Calculated properties

compound  theory  remark  Mo_Ru–V_Ru pair migration barrier along [11̄00] [eV]  Mo_Ru–V_Ru pair migration barrier along [112̄2̄] [eV]  Mo interstitial/interstitialcy migration energy, [11̄00] direction [eV]
diffusion of Mo along the (112̄3)[11̄00] symmetric tilt GB in hcp Ru  DFT-PBEsol  the same calculation in r2SCAN missed its lab check  1.38  1.38  1.06